When Na2SnO3 (C2/c) is calculated with DFT-PBEsol, the calculated band gap is 1.99 eV.